Task: estimate the HSE result for MgCd3Se3Te in Pmm2 (-0.5% biaxial strain in the (001) plane).
Answer: density of states N(E) averaged over approximately E_F ± 0.2 eV 0.036 states/eV per atom

Q: What does GGA-PBEsol give for NiFe3O6 in Cmmm (-4.5% uniaxial deformation along [001])?
A: The density of states N(E) averaged over approximately E_F ± 0.2 eV is 0.701 states/eV per atom, the spin polarization P close to the Fermi level is -12.50 % and the maximum atom-resolved spin moment is 2.078 Bohr magnetons.

Q: What does MACE-MPA-0 (machine-learned potential) give for SbAlBP3 in Imm2 (remark: doubtful: it relaxed to a cell whose proportions differ from the given one's by over 8%)?
A: The bulk elastic modulus is 47 GPa.

Task: estimate the PET-OMat-S (machine-learned potential) result for KYCoCl6 in P312.
Answer: bulk elastic modulus 16 GPa

Q: What does r²SCAN give for y-Y2Si2O7 (+2.25% [001]/[010] shear strain)?
A: The average nearest-neighbour interatomic distance is 1.726 Å, the smallest first-neighbour distance of oxygen is 1.607 Å and the maximum distance from O to its first-shell neighbors is 1.679 Å.

Q: What does HSE give for Sr3TiFe2O9 in P4/mmm (+1.6% uniaxial deformation along [110])?
A: The theoretical energy gap is 0.00 eV.

Task: estimate the rev-vdW-DF2 result for TaSi5CGe5 in P3m1.
Answer: density of states N(E) averaged over approximately E_F ± 0.4 eV 0.396 states/eV per atom

Task: estimate the r2SCAN+D3(BJ) result for C6H18B3Cl6N3Ge3 in R3c (with the lattice vectors of C6H18B3Cl6N3Si3).
Answer: single-crystal elastic constant C33 19.81 GPa, single-crystal elastic constant C44 5.28 GPa and Hill-averaged Poisson ratio 0.280

Q: What does GGA-PBEsol give for Au2ScAsSe4 in I-4?
A: The electron band mass is 0.36 m_0.

Task: estimate the HSE12 result for Ge3Bi2Te6 in R3m (-0.75% uniaxial deformation along [11-20]).
Answer: density of states N(E) averaged over approximately E_F ± 0.4 eV 0.166 states/eV per atom

Q: What does SevenNet-0 (machine-learned potential) give for Ag2AlInO4 in P2/m?
A: The lowest q = 0 optical phonon frequency ν_opt (minus sign if imaginary) is 65.41 cm^-1.

Q: What does r²SCAN give for CuO in P3m1?
A: The theoretical density is 5.915 g cm⁻³, the average nearest-neighbour interatomic distance is 1.924 Å, the lattice parameter a is 3.137 Å, the c-axis lattice parameter is 13.11 Å and the avg. NN distance at the Cu site (4 neighbors) is 1.936 Å.
Experiment gives CuO (tenorite, C2/c) a density of 6.509 g/cm³ (299 K, X-ray density).

Task: estimate the SCAN result for TiNi4Sn3 in I4/mmm.
Answer: density of states N(E) averaged over approximately E_F ± 0.2 eV 0.419 states/eV per atom

Task: estimate the HSE03 result for Sc3AlO in Pm-3m.
Answer: theoretical energy gap 0.00 eV

Task: estimate the WC result for Co2B3 in P63/mmc (with the lattice vectors of Ru2B3).
Answer: theoretical energy gap 0.00 eV

Q: What does r²SCAN give for Li6WO6 in R-3?
A: The cell volume per atom is 9.4 Å³ per atom.

Q: What does r²SCAN give for Cs2KMoCl6 in Fm-3m (remark: doubtful)?
A: The electron band mass is 2.01 m_0.

Q: What does r2SCAN+SOC give for Zr2SiC in P63/mmc?
A: The cell volume per atom is 16.2 Å³ per atom.

Task: estimate the PET-MAD-S 1.6+D3(BJ) (machine-learned potential) result for C20H14N2S6 in P21/c (at p = 4.5 GPa).
Answer: lowest q = 0 optical phonon frequency ν_opt (minus sign if imaginary) 48.07 cm^-1

Task: estimate the r²SCAN result for Ga2AlP3 in Cm (at p = 2 GPa) (remark: doubtful).
Answer: electron band mass 0.29 m_0

Task: estimate the r²SCAN result for Sc5NbRu8In2 in P2/m.
Answer: formation enthalpy -0.50 eV/atom

Task: estimate the r²SCAN result for Cu2HgSnSe4 in Fmm2.
Answer: lattice parameter a 8.297 Å, b 8.303 Å, c-axis lattice parameter 11.48 Å, theoretical density 6.401 g cm⁻³ and average nearest-neighbour interatomic distance 2.474 Å
Measurements on Cu2HgSnSe4 (tetragonal, I-42m) find a density of 6.514 g/cm³ (calculated from X-ray lattice parameters).

Task: estimate the M11 result for InAlPAs in P3m1 (-3% uniaxial deformation along [1-100]).
Answer: theoretical lowest direct bandgap 5.610 eV

Task: estimate the PET-OMat-S (machine-learned potential) result for Ni5MgAs in P4/mmm.
Answer: lowest q = 0 optical phonon frequency ν_opt (minus sign if imaginary) 122.3 cm^-1